SrSnSb in P4/nmm, No. 129
functional: r2SCAN+rVV10
mean atomic volume: 34.1 Å3/atom

ZrPdAuAl in P63mc, No. 186
functional: DFT (r2SCAN)
σ_abs/V for a small spherical nanoparticle in water at λ = 400–700 nm: 11 μm²/μm³
σ_abs/V for a small spherical nanoparticle in water at λ = 700–1350 nm: 6.9 μm²/μm³